DFT results

Q: What does DFT-PBEsol give for Ga3AlN4 in P-43m (+2% biaxial strain in the (001) plane, other dimensions held) (remark: without LO-TO splitting)?
A: The highest zone-center phonon is 661 cm-1.

Q: What does r²SCAN+rVV10 give for AuPd9In2 in Cmmm (at 6 GPa) (remark: doubtful)?
A: The density of states within about 0.4 eV of the Fermi level is 0.707 states/eV per atom.

Q: What does DFT (LDA) give for Co6Ge5SiTi in P6mm (+1.5% [0001] uniaxial strain)?
A: The density of states within about 0.4 eV of the Fermi level is 0.818 states/eV per atom and the largest spin moment on one atom is 0.000 μB.

Q: What does DFT-PBE give for ordered PbTe0.5Se2.5 in C2/c (remark: doubtful: it includes the strain energy of another functional's geometry)?
A: The formation energy is -0.1 eV/atom.